Calculated properties

formula & space group & method & computed energy band gap [eV] \\
\hline
PbBi4Si5O18 & Pm & r2SCANh & 3.22 \\